When Ta replacing Zr in ZrPbO3 in Pbam, #55 is calculated with r2SCAN (remark: a lower state may be missing; the spin is unsure; this charge state isn't settled), the local moment on the Ta atom (charge -4, in its PAW sphere) is 0.11 μB.